Simulation summary

crystal  symmetry  case  theory  length of the most stretched W–C bond at 14% shear strain [Å]  length of the most stretched W–C bond at 15.6% shear strain [Å]  length of the most stretched W–C bond at 17.5% shear strain [Å]  length of the most stretched W–C bond at 21% shear strain [Å]
WC  No. 187  WC-type crystal, [11̄00] shear loading on (0001), cell otherwise free to relax  r²SCAN  2.434  2.483  2.551  2.670